Formula; Case; Theory; Remark; Result
surface reaction cyclo[C(CH2CH3)(SiCl)CHCHCHCH](ads) → EtCp(ads) + SiCl(ads) on CoSi2(110) with mixed Co/Si termination; -; harmonic transition-state theory on rev-vdW-DF2; this method missed its lab check on barriers; "base-10 logarithm of the forward reaction rate constant in s⁻¹ at 200 °C 6.3; base-10 logarithm of the forward reaction rate constant in s⁻¹ at 300 °C 7.6; base-10 logarithm of the forward reaction rate constant in s⁻¹ at 400 °C 8.5; log10 of the backward rate constant in site⁻¹ s⁻¹ at 300 °C and unit coverages 3.0"
amorphous In-Ga-Zn oxide (In:Ga:Zn = 2:1:3); "O atom (bonded to 1 In and 2 Zn; to 1 In and 3 Zn without the defect; 3.09 Å from the defect) at an O vacancy holding two H (charge 0; as two H on metals; the missing O was bonded to 2 In and 2 Zn; nearest metals In at 2.2 Å, In at 2.2 Å, Zn at 2.4 Å, Zn at 3.1 Å and Zn at 3.1 Å)"; r²SCAN; "not checked against measurements; a learned potential made the glass; with the core hole its sign may differ"; "initial-state oxygen 1s core-electron binding energy minus its mean value in the film without defects -0.47 eV; O 1s binding energy shift in the initial-state approximation, relative to the same atom without the defect -0.32 eV"